Computed values

rev-vdW-DF2 gives the band of the Hf-N stretch of NH bonded to C and Hf (one mode per cell) at the reacting site after the step O-HfCl3* + MeNH2 → O-HfCl2(NHMe)* + HCl (earlier: HfCl4 binds at O-H and loses Cl as HCl) on α-cristobalite SiO2(101) with 4.9 single silanols per nm² (1.6 nm² cell) (remark: not checked against measurements; the product may have lower forms; less sure, as it couples to atoms that were held) an IR band intensity per simulation cell (electric field along the surface normal) of 0.6 km/mol.

DFT (PBEsol) gives the band of the Si-H stretch of SiH bonded to three Si (2 modes per cell) beside the reacting site before the step SiH2Cl2(g) → SiH2Cl* + Cl* (at two bonded surface atoms (bare Si and bare Ge)) on otherwise hydrogen-covered silicon (110) face (1.3 nm² surface cell) (remark: not checked against measurements) an IR band intensity per simulation cell (electric field along the surface normal) of 18 km/mol.